Computed values

crystal, space group, system, theory, isotropic surface stress f (tensile positive) [N/m]
NiBi2 (20-1) surface, C2/m, terminated by a half-occupied layer of Bi over Bi, DFT-r2SCAN, 0.3
La2CoIrO6 (010) surface, P21/c, terminated by 2 O over La, DFT-r2SCAN, 1.1
Ca3MgTe4, P4/mmm, "(111) surface, ending in half a plane of MgTe over CaTe", r2SCAN+rVV10, 0.6
ZrCuGe2 (100) surface, P4/nmm, terminated by ZrCuGe2 over ZrCuGe2, DFT-r2SCAN, 0.8
La3CS2 (001) surface, Fddd, "terminated by a half-occupied layer of La2S2 over S, C, 2 La, 2 La, C, S and La2S2", DFT-r2SCAN, 0.5
LiGaCl4 (010) surface, P21/c, "terminated by 2 Cl (out of GaCl3) over GaCl (out of GaCl3), Cl, Li, Li, Cl, GaCl3, GaCl3 and Cl", DFT-r2SCAN, 0.0
BeSnAsP, I212121, "(010) surface, ending in As over half a plane of P and Be2Sn2", DFT-r2SCAN, 1.4
Ti2CrPt (101) surface, P4/mmm, terminated by a half-occupied layer of Cr over Ti, DFT-r2SCAN, 1.5
Mg2PdO4 (110) surface, Cmmm, terminated by a half-occupied layer of Mg over 2 O, DFT-r2SCAN, -1.1
SrCa2P2 (10-11) surface, P-3m1, terminated by Ca over P, r2SCAN+rVV10, 1.0
NiCu (010) surface, Pmmn, terminated by NiCu over NiCu, DFT-r2SCAN, 2.2
MgNbPd6 (101) surface, P4/mmm, terminated by a half-occupied layer of MgPd over 2 Pd, DFT-r2SCAN, 1.5
Co5Ni4, I4/mmm, "(110) surface, ending in CoNi2 over 3 Co", DFT-r2SCAN, 1.8
Sc3P (010) surface, Pnma, terminated by Sc over ScP, DFT-r2SCAN, 1.4
CaMgNi4 (110) surface, F-43m, terminated by a half-occupied layer of Ni over CaMgNi2, DFT-r2SCAN, 1.2
tetragonal LaC2, I4/mmm, "(001) surface, ending in C over La", DFT-r2SCAN, 1.3
β-Mn2V2O7 (110) surface, C2/m, terminated by O over O and Mn, r2SCAN+U, 1.9
Sc2Cr4Si5 (010) surface, Ibam, terminated by Si over Cr, DFT-r2SCAN, 0.4
LaIrGe2 (110) surface, Cmcm, terminated by La over Ge, DFT-r2SCAN, 1.5
D022 VPd3 (001) surface, -, terminated by a half-occupied layer of Pd over VPd, DFT-r2SCAN, 1.9
AgCd2AlS4 (001) surface, I-42m, terminated by a half-occupied layer of Cd over 2 S, DFT-r2SCAN, -0.1
Sc4C (10-12) surface, P-3m1, terminated by a half-occupied layer of C over Sc, DFT-r2SCAN, 0.4
HfSi (010) surface, Cmcm, terminated by Si over Hf, DFT-r2SCAN, 2.3
W2CoB2 (001) surface, Immm, terminated by a half-occupied layer of CoB2 over W, DFT-r2SCAN, 3.8
ε-Ti2N (001) surface, P42/mnm, terminated by Ti2N over Ti2N, DFT-r2SCAN, 0.2
Ba3SiO5 (100) surface, I4/mcm, terminated by Ba over 2 O, DFT-r2SCAN, 0.5
η-carbide-type Ti3Cu3O (100) surface, -, terminated by a half-occupied layer of Cu2O2 over 2 Cu, DFT-r2SCAN, 1.3
Ti5Si4 (010) surface, Pnma, terminated by Si over Ti, DFT-r2SCAN, 1.1
TiAu, P4/mmm, "(101) surface, ending in TiAu over TiAu", DFT-r2SCAN, 1.7
NbFeP (001) surface, Pnma, terminated by Fe over P, DFT-r2SCAN, 2.5
AgCr2Te4 (110) surface, Fd-3m, terminated by a half-occupied layer of Cr over Te, r2SCAN+rVV10, 0.2
BeCdGe2As4 (100) surface, I-4, terminated by a half-occupied layer of As over As, DFT-r2SCAN, 1.1